Calculated properties

Crystal, Symmetry, System, Method, Remark, Directional harmonic mean hole mass ⟨1/m_h*⟩⁻¹ [m0]
ordered Mg₀.₇₅Zn₀.₂₅S, C2/m, "biaxial ε_∥ = -1.2%, (010) plane", LDA, doubtful, 0.680